DFT results

Q: What does GFN1-xTB (tight binding) give for cubic Ge7C (#215)?
A: The empirical-model Hv is 5.510 GPa, the polycrystalline longitudinal sound velocity is 5.107 km s⁻¹, the speed of sound (shear waves, polycrystal) is 2.680 km s⁻¹ and the Debye temperature from elastic wave velocities is 322.1 K.